DFT results

ZnCdBi₈ (P-1, No. 2) was studied in hybrid DFT (HSE06) (remark: doubtful), where its N(E) within ~0.2 eV of EF equals 0.264 states/eV per atom. fcc aluminum was studied in DFT-PBEsol, where its N(E) within ~0.2 eV of EF equals 0.409 states/eV per atom, its average Fermi velocity equals 14.24 10⁵ m/s, its Voigt–Reuss–Hill shear modulus equals 31.02 GPa, its Hill-averaged Young's modulus equals 82.75 GPa, its relative energy E_rel (reference: Pm-3n structure) equals -78.68 meV per atom and its Poisson's ratio (Voigt–Reuss–Hill average) equals 0.334. In the lab, it shows a shear modulus of 26 GPa (fcc), a Young's modulus of 69 GPa (293 K) and a Poisson's ratio of 0.347 (treated as isotropic solid). Pd6Pt (C2/m) (on the lattice of Rh6Pt) was studied in optB86b-vdW, where its N(E) within ~0.2 eV of EF equals 1.936 states/eV per atom. Within DFT-PBEsol, MnIr3Al2 (P-3m1) (at 15 GPa) is found to have a N(E) within ~0.2 eV of EF of 0.331 states/eV per atom, a spin polarization near the Fermi level of 96.11 %, a largest on-site spin moment of 3.296 μB, a magnetocrystalline anisotropy energy E_MCA (positive favors an easy axis) of 0.204 meV per atom, a MAE per unit volume (positive for easy-axis anisotropy) of 2.573 MJ/m³ and an orbital magnetic moment of the most magnetic element of 0.078 μB. Within DFT (r2SCAN), CSi₃ (Pmmn, No. 59) is found to have a N(E) within ~0.2 eV of EF of 0.047 states/eV per atom. V₅Se₄ (I4/m, No. 87) (P = 4 GPa) was studied in DFT (r2SCAN), where its N(E) within ~0.2 eV of EF equals 0.658 states/eV per atom. CrS (P63/mmc) (+2.4% biaxial strain in the (0001) plane) was studied in DFT (LDA), where its N(E) within ~0.2 eV of EF equals 1.080 states/eV per atom, its average Fermi velocity equals 2.139 10⁵ m/s, its largest on-site spin moment equals 1.765 μB, its magnetocrystalline anisotropy energy E_MCA (positive favors an easy axis) equals -0.014 meV per atom, its MAE per unit volume (positive for easy-axis anisotropy) equals -0.177 MJ/m³ and its orbital magnetic moment of the most magnetic element equals -0.028 μB. Measurements on unstrained CrS (monoclinic, C2/c) find an ordered moment of 3.4 μB (for Cr, neutron diffraction). Within r2SCAN+SOC, Hf6P2As (P-62m) is found to have a N(E) within ~0.2 eV of EF of 0.651 states/eV per atom. Within DFT (r2SCAN), ZrRuCoGa (F-43m, No. 216) is found to have a N(E) within ~0.2 eV of EF of 0.100 states/eV per atom, a Voigt–Reuss–Hill shear modulus of 96.81 GPa, a Hill-averaged Young's modulus of 249.5 GPa, a Poisson's ratio (Voigt–Reuss–Hill average) of 0.288, a longitudinal acoustic velocity (polycrystalline average) of 5.949 km s⁻¹ and a speed of sound (shear waves, polycrystal) of 3.244 km s⁻¹. CrB-type niobium monoboride (biaxially strained by +3% in the (010) plane) was studied in DFT (LDA), where its N(E) within ~0.2 eV of EF equals 0.240 states/eV per atom and its average Fermi velocity equals 5.388 10⁵ m/s. Within DFT-PBEsol, Pd₅Li (Cmmm, No. 65) (lattice parameters set to Pd₅Cu values) is found to have a N(E) within ~0.2 eV of EF of 1.137 states/eV per atom. Within HSE06+D3(BJ), rhombohedral phosphorus ([1-100] axis strained uniaxially by +1%) is found to have a N(E) within ~0.2 eV of EF of 0.101 states/eV per atom. SrIr₂SiGe (I4mm, No. 107) was studied in DFT (r2SCAN), where its N(E) within ~0.2 eV of EF equals 0.240 states/eV per atom. ZrPd₇Pt (Imm2, No. 44) (lattice parameters set to WPd₇Pt values) was studied in DFT-PBEsol, where its N(E) within ~0.2 eV of EF equals 0.889 states/eV per atom. tungsten (Pm-3n, No. 223) (+2% axial strain along [111] at fixed cross-section) was studied in LAK (remark: doubtful: the k-mesh, or the interpolation on it, may be too coarse), where its N(E) within ~0.2 eV of EF equals 0.294 states/eV per atom. Within DFT (r2SCAN), Fe₂PtAlC (P4/mmm, No. 123) is found to have a N(E) within ~0.2 eV of EF of 0.512 states/eV per atom, a spin polarization near the Fermi level of -29.41 % and a largest on-site spin moment of 2.314 μB.